Computed values

an extra Ru atom in amorphous Ni50Zr50, relaxed from the largest voids, mean over sites by r2SCAN (remark: a learned potential made the glass) => Bader effective charge of Ru at the easiest hop's saddle, positive for electron loss -1.38 e, QTAIM atomic volume of Ru at the saddle point of the hop with the smallest migration barrier 21.2 Å^3, atomic magnetic moment of Ru at the saddle of the minimum-barrier hop 0.0 Bohr magnetons, shortest interatomic distance to Ru at the saddle point of the minimum-barrier jump 2.42 Å
amorphous SiO₂ film surface with an areal OH density of 4.1/nm², Mo(CO)6 adsorbed on a full inhibitor layer of CF3COOH (bound by CF3COOH + OH* → C2O2F3* + H2O; 3.4 per nm²), 1.45 nm² surface unit cell, gas-phase pressure of 10 Pa by transition-state theory on HSE06-D3(BJ)//r2SCAN+rVV10 (remark: not checked against measurements; one patch of a glass that a learned potential made; the slab has a lower form; with estimated vibrations) => lg θeq for molecular adsorption at 250 °C, with no reactions considered -8.4
Pt(111) slab, initially bare, with Cl surface coverage of 11.2 atoms per square nanometre, reaction HCl(g) → Cl(surface) + 1/2 H2(g), 0.80 nm² slab cell by RPBE//r2SCAN+rVV10 (remark: r2SCAN+rVV10 missed its lab check; a rebuilt layer, which a real surface needn't reach; r2SCAN+rVV10's magnetism here may be an artefact) => integral reaction energy at this coverage, averaged from zero coverage 0.23 eV
*MoO(NH₂) → *MoO + *NH₂ on β-Mo₂N(001) (Mo/N-terminated) by harmonic transition-state theory on RPBE//rev-vdW-DF2 => log₁₀ of the forward rate constant kf (s⁻¹) at 200 °C -1.2, log₁₀ of the forward rate constant kf (s⁻¹) at 300 °C 1.3, log₁₀ of the forward rate constant kf (s⁻¹) at 400 °C 3.0, log10 of the backward rate constant in site⁻¹ s⁻¹ at 300 °C and unit coverages 11.8
HfAl (Cmcm), Al-rich by 0.2 at.% by PBEsol + dilute-defect thermodynamics (remark: the same calculation in r2SCAN missed its lab check on diffusion in compounds) => c-axis effective activation energy for diffusion mediated by Al vacancies at 300 °C, E_f + Em 3.69 eV, c-axis effective activation energy for diffusion mediated by Hf vacancies at 300 °C, E_f + Em 4.02 eV, Arrhenius activation energy of Dc for the Hf antisite-vacancy pair at 300 °C, including defect formation and migration 5.77 eV, c-axis effective activation energy for diffusion mediated by Al interstitials at 300 °C, E_f + Em 3.92 eV, c-axis effective activation energy for diffusion mediated by Hf interstitials at 300 °C, E_f + Em 5.57 eV
SiC (carborundum) (F-43m), under uniaxial tension along [110], all other stress components relaxed by r2SCAN => volume change at 15% tensile strain 9.6 %, volume change at 17.5% tensile strain 10.9 %, volume change at 20% tensile strain 12.2 %, volume change at 22.5% tensile strain 13.2 %, volume change at 25% tensile strain 14.0 %, volume change at 27.5% tensile strain 14.7 %
the aqueous cleavage of the Ge-O bond of GeH3-OH by HF, 3 further explicit waters, etchant at 1 mol/L, associative path by ωB97M-V/C-PCM//B3LYP-D4 (remark: this method missed its lab check; the change with temperature is unreliable) => log10 of the per-bond transition state theory rate in s⁻¹ at 80 °C in 1 M etchant 1.3
amorphous-phase InGaZnO₄, O atom (bonded to 2 In and 1 Zn; 3.87 Å from the defect) at an O vacancy (charge 0; the missing O was bonded to 2 Ga and 1 Zn; nearest metals Ga at 1.6 Å, Zn at 1.6 Å, Ga at 1.7 Å, Zn at 3.1 Å and In at 3.3 Å) by HSE06 on r2SCAN geometries (remark: such values missed their lab check; a learned potential made the glass) => ¹⁷O C_Q 4.05 MHz
PtAl2 (Fm-3m), (210) surface, outer planes as cut: Al2/Pt/Al2/Pt at depths of 0.0/0.7/1.3/2.0 Å by RPBE//rev-vdW-DF2 (remark: not checked against measurements) => WF 4.17 eV
clean (111) surface of copper, HfCl4 adsorbed on a full inhibitor layer of pyrrole (bound by pyrrole → C4H4N* + ½ H2; 4.0 per nm²), 1.48 nm² surface unit cell, gas-phase pressure of 10 Pa by transition-state theory on optB88-vdW//r2SCAN+rVV10 (remark: not checked against measurements; the inhibitors move aside, over an unknown barrier; with estimated vibrations) => lg θeq for molecular adsorption at 250 °C, with no reactions considered -2.5
H adsorbed on free-standing single-layer 2H-WS₂ by dielectric-dependent range-separated hybrid r2SCAN (remark: such values missed their lab check) => (0/-) acceptor level above the valence band 2.39 eV, (0/-) acceptor level below the conduction band 0.54 eV, ε(0/-1) − E_vac -4.04 eV
e + WHF₄ → H + WF₄+ + 2e (dissociative ionization, gas phase) by CCSD(T)//ωB97X-D3(BJ) (remark: not checked against measurements) => thermodynamic energy threshold E_thr at 0 K 11.36 eV